Computed values

Task: estimate the ωB97X-D3(BJ) result for gaseous SiFBr2I⁺ (doublet, cation of: dibromofluoroiodosilane).
Answer: largest angle subtended at Si by Br and F 115 °, minimum Br-Si-I angle 85 °, largest angle subtended at Si by Br and I 115 ° and ∠F–Si–I 109 °